DFT results

The reaction O-V(NMe2)3* + H2O → O-V(NMe2)2(OH)* + HNMe2 (co-reactant's ligand exchange; following O-H* + V(NMe2)4 → O-V(NMe2)3* + HNMe2; the grafted V is bonded to one O of the surface) on SiO₂(101) surface (α-cristobalite) bearing 4.9 OH/nm² as single silanols (1.63 nm² supercell) was studied in ωB97M-V//r2SCAN+rVV10 (remark: r2SCAN+rVV10 missed its lab check on barriers; the reference surface isn't in its lowest form; the reference surface relaxed to a lower form), where its activation barrier (from the adsorbed state) equals 0.34 eV, its transition-state energy (relative to the separated reactants) equals -0.18 eV, its reverse barrier (from the adsorbed products) equals 0.63 eV and its overall barrier (largest rise from any state to a later one, desorption included) equals 0.64 eV.